Simulation summary

According to RPBE-D3//r2SCAN+rVV10, HfCl4 on non-crystalline Al2O3 with 7.2 F per nm² (coverage 0.90 per nm², reacted: split into HfCl3 (on F and O) and Cl (on Al), 1 Hf-Cl bond opened) (remark: not checked against measurements; one small patch, and a learned potential made the glass; the surface is metastable, as it has a lower form; other products may be lower) has an E_ads for reactive adsorption from the gas phase (negative if exothermic) of -1.04 eV. At the rev-vdW-DF2 level, SiMe3Cl adsorbed on W(110), with half a layer of O in threefold hollows (2×1) (coverage 0.88 per nm², reacted: split into SiC3H9 (on O) and Cl (on W), 1 Si-Cl bond opened) (remark: not checked against measurements; other products may be lower) shows an E_ads for reactive adsorption from the gas phase (negative if exothermic) of -1.55 eV. At the r2SCAN+rVV10 level, CO on amorphous Si2N2O with NH2, OH and NH surface densities of 1.7, 3.4 and 3.4 nm⁻² (coverage 0.85 per nm², reacted: CH2NO (with NH2 from the surface, on Si)) (remark: not checked against measurements; one small patch, and a learned potential made the glass; the surface is metastable, as it has a lower form; other products may be lower) shows an E_ads for reactive adsorption from the gas phase (negative if exothermic) of -0.39 eV. According to vdW-DF2, W(CO)6 on an otherwise clean Ru(0001) surface (coverage 0.99 per nm², reacted: split into WC5O5 (on Ru) and CO (on Ru), 1 W-C bond opened) (remark: the same calculation in r2SCAN+rVV10 missed its lab check; other products may be lower) has an E_ads for reactive adsorption from the gas phase (negative if exothermic) of -1.61 eV. According to rev-vdW-DF2//r2SCAN+rVV10, GeH4 adsorbed on bare Ge(100), with buckled dimers (p(2×2)) (coverage 0.78 per nm², reacted: split into GeH3 (on Ge) and H (on Ge), 1 Ge-H bond opened) (remark: the same calculation in r2SCAN+rVV10 missed its lab check; other products may be lower) has an E_ads for reactive adsorption from the gas phase (negative if exothermic) of -1.05 eV. According to rev-vdW-DF2, HCl on an otherwise clean Cu(100) surface (coverage 0.99 per nm², reacted: split into Cl (on Cu) and H (on Cu), 1 Cl-H bond opened) (remark: the same calculation in r2SCAN+rVV10 missed its lab check; other products may be lower) has an E_ads for reactive adsorption from the gas phase (negative if exothermic) of -1.42 eV. At the RPBE-D3//r2SCAN+rVV10 level, Hf(NEtMe)4 adsorbed on amorphous SiO2 with 4.1 OH per nm² (coverage 0.69 per nm², reacted: HfC12H33N4 (with H from the surface, on O)) (remark: the same calculation in r2SCAN+rVV10 missed its lab check; one small patch, and a learned potential made the glass; the surface is metastable, as it has a lower form; other products may be lower) shows an E_ads for reactive adsorption from the gas phase (negative if exothermic) of -2.47 eV. At the r2SCAN+rVV10 level, EtCOOH adsorbed on Si(100)-(2×1), with one H on each dimer atom (coverage 0.85 per nm², reacted: 1 of its O on 1 Si, 1 of its C on 1 Si, inserted into a surface bond, and in the surface 1 Si-Si bond opened) (remark: not checked against measurements; other products may be lower) shows an E_ads for reactive adsorption from the gas phase (negative if exothermic) of -0.67 eV. At the RPBE-D3//r2SCAN+rVV10 level, CF2 adsorbate on a hydroxylated Y2O3(111) surface (bixbyite structure) with a bridging OH coverage of 3.1 per nm² (coverage 0.52 per nm², reacted: split into CO (with O from the surface, on Y) and 2 × F (on Y), 2 C-F bonds opened) (remark: not checked against measurements; other products may be lower) shows an E_ads for reactive adsorption from the gas phase (negative if exothermic) of -4.86 eV. According to rev-vdW-DF2, WCl5 adsorbate on a clean RuAl(110) substrate (coverage 1.00 per nm², reacted: split into WCl3 (on Al and Ru) and 2 × Cl (on Al and Ru), 2 W-Cl bonds opened) (remark: the same calculation in r2SCAN+rVV10 missed its lab check; other products may be lower) has an E_ads for reactive adsorption from the gas phase (negative if exothermic) of -4.86 eV. At the rev-vdW-DF2 level, AlEt3 adsorbed on bare Ni(111) (coverage 1.20 per nm², reacted: split into AlC4H10 (on Ni) and C2H5 (on Ni), 1 Al-C bond opened) (remark: the same calculation in r2SCAN+rVV10 missed its lab check; counts from the monomer, though the vapour can be largely dimers; other products may be lower) shows an E_ads for reactive adsorption from the gas phase (negative if exothermic) of -2.13 eV. According to ωB97M-V//r2SCAN+rVV10, SiH4 adsorbed on bare amorphous HfO2 (coverage 0.84 per nm², reacted: split into SiH3 (on O) and H (on Hf), 1 Si-H bond opened) (remark: not checked against measurements; one small patch, and a learned potential made the glass; other products may be lower) has an E_ads for reactive adsorption from the gas phase (negative if exothermic) of -1.66 eV.